Relaxed structures from a DFT study of interstitial Li at the coherent twin boundary on (111) in BAs (F-43m); a rotation twin

They can include metastable forms, forms that only their symmetry keeps from distorting, and reference structures, such as a clean host or a free molecule. Many lattices were held, and may come from another functional. Learned potentials proposed many of the starting structures, and made any amorphous part.

A periodic cell with the fault and a point defect at one site (144 As, 144 B and 1 Li atoms, charge +1), relaxed in r2SCAN:
289
Lattice="10.1538 -5.8623 0 0 11.7246 0 0 0 33.2042" pbc="T T T"
As 5.076 -2.929 2.043
As 8.458 -2.926 2.039
As 0 0.001 2.04
As 3.391 0.003 2.038
As 6.77 0.001 2.044
As 1.697 2.936 2.038
As 5.079 2.933 2.042
As 8.46 2.926 2.039
As 0 5.861 2.043
As 3.385 5.864 2.044
As 6.764 5.865 2.039
As 1.694 8.788 2.039
B 6.769 -3.907 2.733
B 1.697 -0.978 2.716
B 5.079 -0.977 2.738
B 8.462 -0.974 2.738
B 0.001 1.959 2.716
B 3.387 1.956 2.732
B 6.768 1.954 2.738
B 1.693 4.888 2.738
B 5.076 4.886 2.738
B 8.459 4.884 2.717
B 0.001 7.816 2.733
B 3.387 7.817 2.738
As 6.751 -3.896 4.804
As 1.735 -1 4.779
As 5.083 -0.975 4.811
As 8.459 -0.971 4.811
As 6.768 1.95 4.811
As 0.001 2.003 4.779
As 3.406 1.967 4.804
As 1.697 4.891 4.811
As 5.072 4.888 4.811
As 8.422 4.863 4.78
As 0.001 7.795 4.805
As 3.388 7.812 4.812
B 8.426 -4.862 5.493
B 3.405 -1.964 5.514
B 6.772 -1.948 5.511
B 1.732 1.001 5.492
B 5.081 0.975 5.511
B 8.458 0.978 5.511
B 0.001 3.932 5.513
B 3.384 3.914 5.511
B 6.751 3.898 5.513
B 1.698 6.84 5.511
B 5.075 6.837 5.511
B 0.001 9.729 5.493
Li 0.008 0.005 6.189
As 8.422 -4.861 7.613
As 3.389 -1.955 7.584
As 6.765 -1.948 7.583
As 1.734 1.002 7.614
As 5.085 0.979 7.583
As 8.46 0.971 7.583
As 0.001 3.914 7.584
As 3.39 3.915 7.583
As 6.766 3.907 7.584
As 1.695 6.834 7.583
As 5.071 6.842 7.583
As 0.001 9.725 7.613
B 5.079 -2.931 8.28
B 8.46 -2.91 8.286
B 0.001 0.001 8.319
B 3.405 -0.006 8.286
B 6.77 0.001 8.28
B 5.076 2.931 8.279
B 8.447 2.92 8.286
B 1.696 2.952 8.286
B 0.001 5.865 8.279
B 3.386 5.864 8.28
B 6.751 5.856 8.286
B 1.709 8.782 8.286
As 5.079 -2.931 10.374
As 8.461 -2.925 10.379
As 0.001 0.001 10.394
As 3.39 -0.001 10.379
As 6.77 0.001 10.374
As 1.694 2.937 10.379
As 5.077 2.931 10.374
As 8.458 2.928 10.379
As 0.001 5.864 10.374
As 3.385 5.863 10.374
As 6.765 5.861 10.379
As 1.697 8.791 10.379
B 8.457 -4.882 11.07
B 3.387 -1.955 11.071
B 6.768 -1.952 11.07
B 1.698 0.98 11.07
B 5.08 0.979 11.07
B 8.462 0.975 11.07
B 0 3.912 11.071
B 3.387 3.91 11.07
B 6.767 3.907 11.071
B 1.693 6.838 11.07
B 5.075 6.841 11.07
B 0 9.765 11.07
As 8.46 -4.884 13.14
As 3.386 -1.954 13.14
As 6.769 -1.953 13.139
As 1.694 0.978 13.14
As 5.078 0.978 13.139
As 8.461 0.977 13.139
As 0 3.91 13.14
As 3.385 3.909 13.139
As 6.768 3.908 13.14
As 1.693 6.839 13.139
As 5.076 6.84 13.139
As 0 9.77 13.14
B 6.768 -3.907 13.827
B 1.693 -0.977 13.826
B 5.077 -0.976 13.827
B 8.461 -0.977 13.827
B 0 1.955 13.826
B 3.386 1.955 13.827
B 6.769 1.954 13.827
B 1.693 4.885 13.827
B 5.077 4.886 13.827
B 8.461 4.885 13.826
B 0 7.815 13.827
B 3.384 7.816 13.827
As 6.769 -3.908 15.899
As 1.692 -0.977 15.899
As 5.077 -0.977 15.899
As 8.461 -0.977 15.899
As 0 1.954 15.899
As 3.384 1.954 15.899
As 6.769 1.954 15.899
As 1.692 4.885 15.899
As 5.076 4.886 15.899
As 8.461 4.885 15.899
As 0 7.816 15.899
As 3.384 7.816 15.899
B 5.076 -2.931 16.587
B 8.461 -2.931 16.587
B 0 0 16.587
B 3.384 0 16.587
B 6.769 0 16.588
B 1.692 2.931 16.587
B 5.076 2.931 16.587
B 8.461 2.931 16.587
B -0.001 5.862 16.587
B 3.384 5.862 16.588
B 6.769 5.862 16.587
B 1.692 8.793 16.587
As 5.076 -2.931 18.659
As 8.461 -2.931 18.659
As -0.001 0 18.659
As 3.384 0 18.659
As 6.769 0 18.659
As 1.692 2.931 18.659
As 5.076 2.931 18.659
As 8.461 2.931 18.659
As -0.001 5.862 18.659
As 3.384 5.862 18.659
As 6.769 5.862 18.659
As 1.692 8.793 18.659
B 8.461 -4.886 19.347
B 3.384 -1.954 19.348
B 6.768 -1.955 19.348
B 1.691 0.977 19.348
B 5.076 0.977 19.348
B 8.461 0.977 19.348
B -0.001 3.908 19.348
B 3.384 3.908 19.348
B 6.768 3.908 19.347
B 1.691 6.839 19.348
B 5.076 6.839 19.348
B -0.001 9.77 19.347
As 8.46 -4.885 21.419
As 3.384 -1.954 21.419
As 6.768 -1.954 21.419
As 1.691 0.977 21.419
As 5.076 0.977 21.419
As 8.461 0.977 21.419
As -0.001 3.908 21.419
As 3.383 3.908 21.419
As 6.768 3.908 21.419
As 10.153 3.908 21.419
As 1.691 6.839 21.419
As 5.076 6.839 21.419
B 6.768 -3.908 22.108
B 10.153 -3.909 22.108
B 1.691 -0.977 22.108
B 5.076 -0.977 22.108
B 8.46 -0.977 22.108
B 3.383 1.954 22.108
B 6.768 1.954 22.108
B 10.153 1.954 22.108
B 1.691 4.885 22.108
B 5.076 4.885 22.108
B 8.46 4.885 22.108
B 3.383 7.816 22.108
As 6.768 -3.908 24.178
As 10.153 -3.908 24.178
As 1.691 -0.977 24.178
As 5.076 -0.977 24.178
As 8.46 -0.977 24.178
As 3.383 1.954 24.178
As 6.768 1.954 24.178
As 10.153 1.954 24.178
As 1.691 4.885 24.178
As 5.076 4.885 24.178
As 8.46 4.885 24.178
As 3.384 7.816 24.178
B 10.153 -5.863 24.868
B 5.076 -2.931 24.868
B 8.46 -2.931 24.868
B 3.383 0 24.868
B 6.768 0 24.868
B 10.152 0 24.868
B 1.691 2.931 24.868
B 5.076 2.931 24.868
B 8.46 2.931 24.868
B 3.383 5.862 24.868
B 6.768 5.862 24.868
B 1.691 8.793 24.868
As 10.153 -5.862 26.961
As 5.076 -2.931 26.961
As 8.46 -2.931 26.961
As 3.383 0 26.961
As 6.768 0 26.961
As 10.153 0 26.961
As 1.691 2.931 26.961
As 5.076 2.931 26.961
As 8.46 2.931 26.961
As 3.383 5.862 26.961
As 6.768 5.862 26.961
As 1.691 8.794 26.961
B 6.768 -3.908 27.656
B 10.153 -3.908 27.656
B 1.691 -0.977 27.656
B 5.076 -0.977 27.655
B 8.46 -0.977 27.656
B 3.384 1.954 27.656
B 6.768 1.954 27.655
B 1.691 4.885 27.655
B 5.076 4.885 27.655
B 8.461 4.885 27.655
B -0.001 7.817 27.656
B 3.384 7.817 27.655
As 6.769 -3.908 29.723
As 1.692 -0.977 29.723
As 5.076 -0.977 29.723
As 8.461 -0.977 29.723
As -0.001 1.954 29.723
As 3.384 1.954 29.723
As 6.769 1.954 29.723
As 1.692 4.885 29.723
As 5.077 4.886 29.723
As 8.461 4.886 29.723
As -0.001 7.817 29.723
As 3.384 7.816 29.723
B 8.461 -4.885 30.413
B 3.384 -1.954 30.413
B 6.768 -1.954 30.413
B 1.692 0.977 30.413
B 5.077 0.978 30.413
B 8.461 0.977 30.413
B 0 3.909 30.413
B 3.385 3.909 30.412
B 6.769 3.909 30.413
B 1.692 6.839 30.412
B 5.076 6.84 30.413
B 0 9.771 30.413
As 8.461 -4.884 32.484
As 3.385 -1.954 32.483
As 6.768 -1.953 32.483
As 1.693 0.978 32.483
As 5.078 0.978 32.483
As 8.461 0.976 32.483
As 0 3.909 32.483
As 3.386 3.91 32.483
As 6.769 3.909 32.483
As 1.693 6.838 32.483
As 5.076 6.84 32.483
As 0 9.77 32.483
B 5.077 -2.93 33.175
B 8.461 -2.929 33.172
B 0 0.001 33.172
B 3.386 0.001 33.172
B 6.77 0.001 33.176
B 1.694 2.933 33.172
B 5.077 2.932 33.175
B 8.461 2.931 33.173
B 0 5.863 33.175
B 3.385 5.863 33.176
B 6.768 5.863 33.173
B 1.693 8.793 33.172

A periodic cell with the fault and a point defect at one site (144 As, 144 B and 1 Li atoms, charge +1), relaxed in r2SCAN:
289
Lattice="10.1538 -5.8623 0 0 11.7246 0 0 0 33.2042" pbc="T T T"
B 5.086 -2.935 -0.002
B 5.069 2.928 -0.003
B 0 5.874 -0.002
As 5.08 -2.932 2.068
As 8.461 -2.93 2.065
As 0 0.001 2.064
As 3.384 0.001 2.065
As 6.769 0.001 2.063
As 1.692 2.933 2.065
As 5.073 2.93 2.068
As 8.461 2.932 2.065
As 0 5.867 2.068
As 3.384 5.863 2.063
As 6.769 5.863 2.065
As 1.692 8.794 2.065
B 6.771 -3.908 2.755
B 1.692 -0.976 2.752
B 5.077 -0.977 2.752
B 8.461 -0.975 2.752
B 0 1.955 2.752
B 3.383 1.954 2.754
B 6.768 1.955 2.752
B 1.692 4.888 2.752
B 5.076 4.886 2.752
B 8.461 4.886 2.752
B 0 7.82 2.755
B 3.385 7.817 2.752
As 6.769 -3.908 4.826
As 1.691 -0.977 4.824
As 5.076 -0.976 4.824
As 8.46 -0.976 4.824
As -0.001 1.955 4.824
As 3.383 1.954 4.826
As 6.768 1.955 4.824
As 1.692 4.886 4.824
As 5.076 4.886 4.824
As 8.461 4.886 4.824
As -0.001 7.818 4.826
As 3.384 7.817 4.824
B 8.462 -4.885 5.513
B 3.384 -1.954 5.512
B 6.769 -1.954 5.512
B 1.691 0.977 5.513
B 5.076 0.978 5.512
B 8.461 0.978 5.512
B -0.001 3.909 5.512
B 3.384 3.909 5.512
B 6.768 3.909 5.512
B 1.692 6.84 5.512
B 5.076 6.84 5.512
B -0.001 9.772 5.513
As 8.461 -4.885 7.583
As 3.384 -1.954 7.582
As 6.768 -1.954 7.582
As 1.691 0.977 7.583
As 5.076 0.977 7.582
As 8.46 0.977 7.582
As -0.001 3.908 7.582
As 3.383 3.908 7.582
As 6.768 3.908 7.582
As 10.153 3.908 7.583
As 1.692 6.839 7.582
As 5.076 6.839 7.582
B 5.076 -2.931 8.271
B 8.461 -2.931 8.272
B -0.001 0 8.272
B 3.384 0 8.272
B 6.768 0 8.272
B 1.691 2.931 8.272
B 5.076 2.931 8.272
B 8.461 2.931 8.272
B -0.001 5.862 8.272
B 3.384 5.862 8.272
B 6.768 5.862 8.272
B 1.691 8.794 8.272
As 5.076 -2.931 10.364
As 8.461 -2.931 10.364
As 0 0 10.365
As 3.384 0 10.364
As 6.769 0 10.364
As 1.692 2.931 10.364
As 5.077 2.931 10.365
As 8.461 2.931 10.364
As 0 5.862 10.365
As 3.384 5.862 10.364
As 6.769 5.862 10.364
As 1.692 8.793 10.364
B 8.461 -4.886 11.058
B 3.384 -1.955 11.058
B 6.769 -1.955 11.058
B 1.692 0.977 11.058
B 5.076 0.977 11.058
B 8.461 0.977 11.058
B -0.001 3.908 11.058
B 3.384 3.908 11.058
B 6.769 3.908 11.058
B 1.692 6.839 11.058
B 5.076 6.839 11.058
B -0.001 9.77 11.058
As 8.461 -4.886 13.126
As 3.384 -1.955 13.126
As 6.769 -1.955 13.126
As 1.692 0.977 13.126
As 5.077 0.976 13.126
As 8.461 0.977 13.126
As 0 3.908 13.126
As 3.384 3.908 13.126
As 6.769 3.908 13.126
As 1.692 6.839 13.126
As 5.077 6.839 13.126
As 0 9.77 13.126
B 6.769 -3.909 13.814
B 1.692 -0.978 13.815
B 5.077 -0.978 13.815
B 8.461 -0.978 13.815
B 0 1.953 13.815
B 3.384 1.953 13.814
B 6.769 1.953 13.815
B 1.692 4.885 13.815
B 5.077 4.884 13.815
B 8.461 4.885 13.815
B 0 7.816 13.814
B 3.384 7.816 13.815
As 6.77 -3.909 15.885
As 1.693 -0.978 15.886
As 5.078 -0.978 15.886
As 8.462 -0.978 15.886
As 0 1.954 15.886
As 3.385 1.953 15.885
As 6.77 1.953 15.886
As 1.693 4.885 15.886
As 5.077 4.885 15.886
As 8.462 4.884 15.886
As 0 7.816 15.885
As 3.385 7.816 15.886
B 5.078 -2.932 16.575
B 8.462 -2.932 16.575
B 0 -0.001 16.575
B 3.385 -0.001 16.575
B 6.769 -0.001 16.576
B 1.693 2.931 16.575
B 5.077 2.93 16.575
B 8.462 2.93 16.575
B 0 5.862 16.575
B 3.385 5.862 16.576
B 6.769 5.862 16.575
B 1.693 8.792 16.575
As 5.079 -2.932 18.646
As 8.462 -2.931 18.646
As 0.001 0 18.646
As 3.386 -0.001 18.646
As 6.77 0 18.648
As 1.693 2.931 18.646
As 5.077 2.93 18.646
As 8.462 2.93 18.646
As 0.001 5.863 18.646
As 3.385 5.862 18.647
As 6.77 5.862 18.646
As 1.694 8.793 18.646
B 8.462 -4.885 19.335
B 3.387 -1.955 19.334
B 6.77 -1.954 19.338
B 1.694 0.977 19.335
B 5.078 0.977 19.338
B 8.462 0.977 19.338
B 0.001 3.91 19.335
B 3.385 3.908 19.338
B 6.768 3.907 19.334
B 1.693 6.839 19.338
B 5.078 6.839 19.337
B 0.001 9.769 19.335
As 8.461 -4.884 21.405
As 3.389 -1.956 21.404
As 6.771 -1.954 21.409
As 1.695 0.978 21.405
As 5.078 0.977 21.409
As 8.463 0.977 21.409
As 0.001 3.912 21.405
As 3.386 3.908 21.409
As 6.767 3.906 21.404
As 1.694 6.84 21.41
As 5.078 6.839 21.409
As 0.001 9.769 21.405
B 6.77 -3.908 22.1
B 1.697 -0.979 22.088
B 5.079 -0.977 22.1
B 8.463 -0.976 22.1
B 0.001 1.958 22.088
B 3.386 1.954 22.1
B 6.77 1.954 22.1
B 1.694 4.886 22.1
B 5.078 4.885 22.1
B 8.459 4.883 22.088
B 0.001 7.816 22.1
B 3.386 7.816 22.1
As 6.769 -3.907 24.171
As 1.706 -0.983 24.154
As 5.08 -0.977 24.171
As 8.463 -0.975 24.171
As 0.001 1.969 24.154
As 3.387 1.955 24.171
As 6.77 1.954 24.172
As 1.694 4.888 24.171
As 5.077 4.885 24.171
As 8.45 4.879 24.154
As 0.001 7.816 24.171
As 3.387 7.816 24.171
B 0.001 0.001 24.786
B 5.078 -2.931 24.867
B 8.461 -2.93 24.863
B 3.388 0.001 24.863
B 6.77 0 24.867
B 1.695 2.933 24.863
B 5.079 2.932 24.867
B 8.463 2.93 24.863
B 0.001 5.863 24.867
B 3.386 5.863 24.867
B 6.769 5.864 24.863
B 1.694 8.792 24.863
As 0.001 0.001 26.841
As 5.079 -2.931 26.961
As 8.458 -2.924 26.959
As 3.393 0.002 26.959
As 6.77 0.001 26.961
As 1.698 2.938 26.958
As 5.076 2.931 26.961
As 8.46 2.925 26.959
As 0.001 5.865 26.961
As 3.386 5.863 26.961
As 6.763 5.865 26.959
As 1.696 8.787 26.959
B 6.771 -3.907 27.662
B 1.708 -0.984 27.651
B 5.082 -0.979 27.663
B 8.464 -0.971 27.663
B 0.001 1.973 27.651
B 3.385 1.955 27.662
B 6.766 1.954 27.663
B 1.693 4.891 27.663
B 5.075 4.883 27.663
B 8.449 4.878 27.651
B 0.001 7.819 27.662
B 3.391 7.816 27.663
Li 0.007 0.008 29.03
As 6.766 -3.905 29.732
As 5.097 -0.978 29.733
As 8.455 -0.958 29.733
As 6.759 1.941 29.733
As 3.39 1.958 29.732
As 1.702 4.905 29.733
As 5.06 4.885 29.733
As 0.001 7.814 29.732
As 3.397 7.803 29.733
As 1.788 -1.03 29.773
As 0.001 2.066 29.773
As 8.371 4.834 29.771
B 8.451 -4.876 30.439
B 6.78 -1.953 30.433
B 1.706 0.986 30.439
B 5.073 0.971 30.433
B 8.458 0.987 30.433
B 3.377 3.909 30.433
B 1.698 6.85 30.433
B 5.083 6.833 30.433
B 0.002 9.758 30.439
B 3.449 -1.989 30.455
B 6.709 3.874 30.454
B 0.001 3.984 30.455
As 8.461 -4.883 32.511
As 3.396 -1.959 32.522
As 6.772 -1.952 32.505
As 1.694 0.979 32.511
As 5.077 0.976 32.505
As 8.46 0.98 32.505
As 0 3.923 32.522
As 3.383 3.91 32.505
As 6.759 3.903 32.521
As 1.694 6.842 32.505
As 5.078 6.838 32.505
As 0 9.771 32.511
B 8.462 -2.926 33.196
B 0 0.002 33.195
B 3.388 0 33.196
B 6.77 0.001 33.195
B 1.693 2.936 33.196
B 8.459 2.931 33.196
B 3.385 5.864 33.195
B 6.767 5.863 33.196
B 1.695 8.793 33.196

A periodic cell with the fault and a point defect at one site (144 As, 144 B and 1 Li atoms, charge +1), relaxed in r2SCAN:
289
Lattice="10.1538 -5.8623 0 0 11.7246 0 0 0 33.2042" pbc="T T T"
As 8.461 -2.931 2.044
As 3.386 -0.015 2.026
As 6.772 -0.002 2.043
As 1.681 2.937 2.027
As 5.09 2.938 2.026
As 8.464 2.931 2.043
As 0 5.862 2.043
As 3.385 5.864 2.043
As 6.771 5.863 2.044
As 1.693 8.791 2.044
As 5.078 8.792 2.043
As -0.001 11.723 2.043
B 6.77 -3.909 2.738
B 5.081 -0.978 2.734
B 8.464 -0.978 2.738
B 0 1.952 2.734
B 3.386 1.954 2.659
B 6.772 1.952 2.734
B 1.694 4.887 2.734
B 5.078 4.887 2.734
B 8.462 4.884 2.738
B 0.001 7.816 2.738
B 3.386 7.817 2.738
B 1.691 10.746 2.734
As 3.386 1.953 4.696
As 6.771 -3.909 4.811
As 10.148 -3.906 4.808
As 5.081 -0.986 4.808
As 8.464 -0.978 4.811
As 6.779 1.956 4.808
As 1.688 4.89 4.808
As 5.085 4.89 4.808
As 8.462 4.884 4.811
As 0.002 7.816 4.811
As 3.386 7.817 4.811
As 1.692 10.739 4.808
B 3.386 -1.955 5.507
B 6.776 -1.956 5.507
B 1.681 0.969 5.495
B 5.096 0.967 5.496
B 8.467 0.973 5.507
B 0.002 3.907 5.507
B 3.387 3.924 5.495
B 6.771 3.908 5.507
B 10.151 3.907 5.507
B 1.695 6.843 5.507
B 5.078 6.843 5.507
B 8.461 6.836 5.507
Li 3.407 1.953 6.884
As 6.784 -1.971 7.58
As 10.152 -1.952 7.579
As 1.605 0.924 7.616
As 5.18 0.918 7.621
As 8.484 0.975 7.58
As 6.776 3.91 7.579
As 10.145 3.893 7.58
As 3.387 4.017 7.619
As 8.446 6.836 7.58
As 1.687 6.856 7.58
As 5.087 6.856 7.58
As 3.387 9.765 7.579
B 5.085 -2.923 8.282
B 8.469 -2.941 8.282
B 3.39 -0.016 8.288
B 6.839 -0.039 8.305
B 1.683 2.938 8.287
B 5.094 2.937 8.288
B 8.46 2.923 8.283
B 10.097 5.827 8.302
B 0.013 5.862 8.282
B 3.388 5.935 8.304
B 6.763 5.862 8.282
B 1.69 8.802 8.282
As 5.08 -2.929 10.376
As 8.464 -2.934 10.376
As 3.386 -0.003 10.38
As 6.783 -0.007 10.392
As 1.691 2.933 10.379
As 5.081 2.933 10.38
As 8.462 2.929 10.376
As 0.004 5.863 10.376
As 3.386 5.876 10.391
As 6.768 5.863 10.376
As 10.144 5.856 10.39
As 1.692 8.796 10.376
B 6.773 -1.96 11.076
B 1.691 0.975 11.067
B 5.081 0.975 11.068
B 8.469 0.978 11.076
B -0.001 3.909 11.071
B 3.386 3.911 11.067
B 6.772 3.91 11.071
B 10.152 3.903 11.075
B 1.69 6.844 11.076
B 5.081 6.844 11.076
B 8.457 6.84 11.075
B 3.386 9.768 11.071
As 8.459 -4.885 13.143
As 3.384 -1.954 13.141
As 6.77 -1.955 13.144
As 1.691 0.977 13.139
As 5.078 0.977 13.139
As 8.464 0.978 13.144
As 0 3.909 13.141
As 3.384 3.91 13.139
As 6.769 3.909 13.141
As 10.153 3.907 13.143
As 1.691 6.842 13.144
As 5.078 6.842 13.144
B 6.769 -3.908 13.832
B 10.153 -3.908 13.828
B 1.691 -0.977 13.827
B 5.077 -0.978 13.828
B 8.462 -0.977 13.829
B 3.384 1.955 13.824
B 6.77 1.955 13.828
B 1.691 4.887 13.828
B 5.077 4.886 13.827
B 8.461 4.886 13.829
B 0 7.817 13.832
B 3.384 7.818 13.83
As 6.768 -3.907 15.903
As 10.153 -3.907 15.9
As 1.691 -0.976 15.9
As 5.076 -0.976 15.9
As 8.461 -0.976 15.901
As 3.383 1.955 15.898
As 6.768 1.955 15.9
As 10.153 1.955 15.903
As 1.691 4.886 15.9
As 5.076 4.886 15.9
As 8.46 4.886 15.901
As 3.383 7.818 15.901
B 10.152 -5.862 16.588
B 5.075 -2.93 16.589
B 8.46 -2.93 16.589
B 3.383 0.001 16.587
B 6.768 0.001 16.588
B 10.153 0.001 16.589
B 1.691 2.932 16.587
B 5.075 2.932 16.587
B 8.46 2.932 16.589
B 3.383 5.863 16.588
B 6.768 5.863 16.589
B 1.691 8.795 16.589
As 10.152 -5.861 18.66
As 5.075 -2.93 18.661
As 8.46 -2.93 18.66
As 3.383 0.002 18.659
As 6.767 0.001 18.66
As 10.152 0.001 18.661
As 1.691 2.932 18.659
As 5.075 2.932 18.66
As 8.46 2.932 18.66
As 3.383 5.864 18.66
As 6.767 5.863 18.66
As 1.691 8.795 18.66
B 8.46 -4.884 19.348
B 3.383 -1.953 19.348
B 6.767 -1.953 19.348
B 10.152 -1.953 19.348
B 1.69 0.978 19.348
B 5.075 0.978 19.348
B 8.46 0.978 19.348
B 3.383 3.909 19.348
B 6.767 3.909 19.348
B 10.152 3.91 19.348
B 1.691 6.841 19.348
B 5.075 6.841 19.348
As 8.46 -4.884 21.419
As 3.383 -1.952 21.419
As 6.768 -1.953 21.419
As 10.152 -1.953 21.419
As 1.691 0.978 21.419
As 5.075 0.978 21.419
As 8.46 0.978 21.419
As 3.383 3.91 21.419
As 6.767 3.909 21.419
As 10.152 3.91 21.419
As 1.691 6.841 21.419
As 5.075 6.841 21.419
B 6.767 -3.907 22.108
B 10.152 -3.907 22.108
B 1.69 -0.976 22.108
B 5.075 -0.976 22.108
B 8.46 -0.976 22.108
B 3.383 1.955 22.108
B 6.767 1.955 22.108
B 10.152 1.955 22.108
B 1.69 4.886 22.108
B 5.075 4.886 22.108
B 8.46 4.886 22.108
B 3.383 7.818 22.108
As 6.768 -3.907 24.178
As 10.152 -3.907 24.178
As 1.691 -0.976 24.178
As 5.075 -0.976 24.178
As 8.46 -0.976 24.178
As 3.383 1.955 24.178
As 6.768 1.955 24.178
As 10.152 1.955 24.178
As 1.691 4.886 24.178
As 5.075 4.886 24.178
As 8.46 4.886 24.178
As 3.383 7.818 24.178
B 10.152 -5.861 24.868
B 5.075 -2.93 24.868
B 8.46 -2.93 24.868
B 3.383 0.001 24.868
B 6.768 0.001 24.868
B 10.152 0.001 24.868
B 1.691 2.932 24.868
B 5.075 2.932 24.868
B 8.46 2.932 24.868
B 3.383 5.863 24.868
B 6.768 5.863 24.868
B 1.691 8.795 24.868
As 10.153 -5.861 26.96
As 5.076 -2.931 26.96
As 8.46 -2.93 26.96
As 3.383 0.001 26.96
As 6.767 0.001 26.96
As 10.152 0.001 26.96
As 1.691 2.932 26.96
As 5.076 2.932 26.961
As 8.46 2.932 26.96
As 3.383 5.863 26.96
As 6.768 5.863 26.96
As 1.691 8.794 26.96
B 6.768 -3.907 27.655
B 10.152 -3.907 27.655
B 1.691 -0.976 27.654
B 5.076 -0.976 27.655
B 8.46 -0.976 27.654
B 3.383 1.955 27.655
B 6.768 1.955 27.655
B 10.153 1.955 27.655
B 1.691 4.886 27.655
B 5.076 4.886 27.655
B 8.461 4.886 27.654
B 3.383 7.817 27.654
As 6.769 -3.908 29.723
As 10.153 -3.908 29.722
As 1.692 -0.977 29.722
As 5.076 -0.977 29.722
As 8.46 -0.976 29.721
As 3.384 1.954 29.722
As 6.769 1.954 29.722
As 1.691 4.886 29.722
As 5.077 4.886 29.722
As 8.462 4.886 29.722
As -0.001 7.817 29.723
As 3.384 7.815 29.722
B 8.461 -4.885 30.413
B 6.769 -1.954 30.413
B 10.152 -1.953 30.41
B 1.691 0.977 30.41
B 5.077 0.977 30.41
B 8.461 0.977 30.412
B 3.384 3.909 30.41
B 6.77 3.909 30.41
B 1.692 6.84 30.413
B 5.077 6.84 30.413
B 0 9.771 30.412
B 3.384 9.769 30.41
As 8.462 -4.885 32.484
As 6.769 -1.955 32.484
As 10.151 -1.953 32.48
As 1.691 0.976 32.481
As 5.079 0.976 32.481
As 8.462 0.977 32.484
As 3.385 3.91 32.481
As 6.772 3.91 32.48
As 1.692 6.839 32.484
As 5.077 6.839 32.484
As 0 9.77 32.484
As 3.385 9.767 32.48
B 5.077 -2.932 33.175
B 8.461 -2.931 33.175
B 0 -0.001 33.175
B 3.385 -0.004 33.164
B 6.77 -0.001 33.175
B 1.689 2.933 33.164
B 5.081 2.933 33.164
B 8.462 2.931 33.175
B 0 5.862 33.175
B 3.385 5.863 33.175
B 6.77 5.862 33.175
B 1.692 8.793 33.175
